zinc-blende BP (F-43m, #216), yttrium replacing boron, charge +2, Y relaxed off the site by r2SCAN (remark: rough, as its electronic state depends on the k-points; its structure depends on the supercell's size) → displacement of Y from the lattice site 0.74 Å